{"formula": "BBr(OH)2···H2O precursor complex on the gas-phase protolysis pathway to B(OH)3 + HBr", "case": "singlet state", "xc": "r2SCAN-D4//ωB97X-D3(BJ)", "remark": "not checked against measurements", "enthalpy at 298 K relative to the separated reactants [kJ/mol]": -31.5}
{"formula": "product complex (PC) for the ligand exchange ZrH2F2(g) + SiH4(g) → ZrH3F(g) + SiH3F(g)", "case": "singlet state", "xc": "PBE0-D3(BJ)//ωB97X-D3(BJ)", "remark": "not checked against measurements", "enthalpy at 298 K relative to the separated reactants [kJ/mol]": 76.5}
{"formula": "the reactant complex of the gas-phase abstraction RuH2(PF3)4 + NH2 → RuH(PF3)4 + NH3", "case": "doublet", "xc": "PW6B95-D3(BJ)//ωB97X-D3(BJ)", "remark": "not checked against measurements", "enthalpy at 298 K relative to the separated reactants [kJ/mol]": -13.6}
{"formula": "product complex of the gas-phase silylation Rh(Me-amd)(CO)2 + SiH4 → Rh(SiH3)(CO)2 + HMe-amd", "case": "singlet; HMe-amd: N,N'-dimethylacetamidine, Me-amd: N,N'-dimethylacetamidinate", "xc": "ωB97M-V//ωB97X-D3(BJ)", "remark": "not checked against measurements", "enthalpy at 298 K relative to the separated reactants [kJ/mol]": -69.6}
{"formula": "reactant complex of the gas-phase protolysis TaH2Cp2(OH) + H2O → TaHCp2(OH)2 + H2", "case": "singlet state", "xc": "ωB97M-V//ωB97X-D3(BJ)", "remark": "not checked against measurements", "enthalpy at 298 K relative to the separated reactants [kJ/mol]": -44.0}
{"formula": "reactant-complex minimum on the gas-phase potential energy surface for the protolysis VCl4 + CH3CH(CH3)OH → V(CH3CH(CH3)O)Cl3 + HCl", "case": "2S+1 = 2", "xc": "ωB97M-V//ωB97X-D3(BJ)", "remark": "not checked against measurements", "enthalpy at 298 K relative to the separated reactants [kJ/mol]": -53.9}
{"formula": "product complex (PC) for the ligand exchange RuF5(g) + Al(C2H5)3(g) → Ru(C2H5)F4(g) + Al(C2H5)2F(g)", "case": "quartet state", "xc": "ωB97M-V//ωB97X-D3(BJ) (ωB97X-V for some structures)", "remark": "not checked against measurements", "enthalpy at 298 K relative to the separated reactants [kJ/mol]": -539.8}
{"formula": "product complex of the gas-phase silylation MoH2(EtCp)2 + SiH4 → MoH2(EtCp)(SiH3) + EtCpH", "case": "singlet; EtCpH: 1-ethylcyclopentadiene", "xc": "PBE0-D3(BJ)//ωB97X-D3(BJ)", "remark": "not checked against measurements", "enthalpy at 298 K relative to the separated reactants [kJ/mol]": -12.0}
{"formula": "the product complex of the gas-phase protolysis Nb((CH3)3CN)(N(CH3)2)3 + CH3CH(CH3)OH → Nb(CH3CH(CH3)O)((CH3)3CN)(N(CH3)2)2 + HN(CH3)2", "case": "singlet", "xc": "r2SCAN-D4//ωB97X-D3(BJ)", "remark": "not checked against measurements", "enthalpy at 298 K relative to the separated reactants [kJ/mol]": -110.1}
{"formula": "reactant complex of the gas-phase ligand exchange Sb(N(CH3)2)3 + Al(CH3)3 → Sb(N(CH3)2)2(CH3) + Al(N(CH3)2)(CH3)2", "case": "singlet state", "xc": "PW6B95-D3(BJ)//ωB97X-D3(BJ)", "remark": "not checked against measurements", "enthalpy at 298 K relative to the separated reactants [kJ/mol]": -108.1}
{"formula": "gas-phase ligand-exchange intermediate (reactants AlF3 + In(CH3)3, products Al(CH3)F2 + In(CH3)2F)", "case": "spin singlet, original and newly formed bonds coexisting", "xc": "PBE0-D3(BJ)//ωB97X-D3(BJ)", "remark": "not checked against measurements", "enthalpy at 298 K relative to the separated reactants [kJ/mol]": -132.7}
{"formula": "entrance-channel complex of the gas-phase Mo(CH3)Cl4 + Al(CH3)3 → Mo(CH3)2Cl3 + Al(CH3)2Cl exchange reaction", "case": "2S+1 = 2", "xc": "PW6B95-D3(BJ)//ωB97X-D3(BJ)", "remark": "not checked against measurements", "enthalpy at 298 K relative to the separated reactants [kJ/mol]": -40.0}
{"formula": "reactant complex of the gas-phase abstraction W((CH3)3CN)2(N(CH3)2)2 + OH → W(CH3C(CH2)(CH3)N)((CH3)3CN)(N(CH3)2)2 + H2O", "case": "2S+1 = 2", "xc": "PW6B95-D3(BJ)//ωB97X-D3(BJ)", "remark": "not checked against measurements", "enthalpy at 298 K relative to the separated reactants [kJ/mol]": -165.1}
{"formula": "the product complex of the gas-phase ligand exchange Rh(acac)(cod) + SiH(CH3)3 → RhH(cod) + Si(CH3)3(OC(CH3)(CHC(CH3)(O)))", "case": "singlet; acac: acetylacetonate, cod: 1,5-cyclooctadiene", "xc": "PW6B95-D3(BJ)//ωB97X-D3(BJ)", "remark": "not checked against measurements", "enthalpy at 298 K relative to the separated reactants [kJ/mol]": 21.5}
{"formula": "entrance-channel complex of the gas-phase WOF4 + Al(CH3)2Cl → WOClF3 + Al(CH3)2F exchange reaction", "case": "singlet state", "xc": "r2SCAN-D4//ωB97X-D3(BJ) (ωB97X-V for some structures)", "remark": "not checked against measurements", "enthalpy at 298 K relative to the separated reactants [kJ/mol]": -80.9}
{"formula": "product complex for the gas-phase abstraction reaction SiH3N(CH3)2 + F → SiH2N(CH3)2 + HF", "case": "2S+1 = 2", "xc": "PW6B95-D3(BJ)//ωB97X-D3(BJ)", "remark": "not checked against measurements", "enthalpy at 298 K relative to the separated reactants [kJ/mol]": -220.4}